## Al5PAsSb3 (space group Imm2), at 2 GPa
evGW0@r²SCAN results
calculated minimum direct energy gap: 1.693 eV

## V2TiC2 (space group Immm, no. 71)
r2SCAN results
lattice parameter a: 2.997 angstrom
unit-cell edge length b: 4.008 angstrom
c-axis lattice parameter: 9.201 angstrom
ρ: 5.222 g/cm3
average nearest-neighbor distance ⟨dNN⟩: 2.034 angstrom

## Ti2Ba3O6 (space group I4/mmm, no. 139)
r2SCAN results
mean density of states in a window of roughly ±0.4 eV centred on EF: 0.417 states/eV per atom
GH: 59.11 GPa
VRH Young's modulus: 149.7 GPa
C11: 218.5 GPa
C12: 88.14 GPa
C13: 59.13 GPa

## AlZn3Ag2 (space group R-3m, no. 166)
r2SCAN results
mean atomic volume: 15 Å3/atom